Computed values

Sn substituting for W at the (114)[1-10] symmetric tilt grain boundary in C11b WSi2 (most stable site, one solute atom per 0.82 nm²) was studied in r²SCAN, where its minimum Sn-Si distance from the solute equals 2.62 Å, its minimum Sn-W distance from the solute equals 2.85 Å, its net Bader charge of the Sn solute equals 0.44 e and its V_Vor(Sn solute) equals 16.4 Å^3.